When CsNaP2S6 (C2) is calculated with HSE06, the calculated energy gap is 3.74 eV.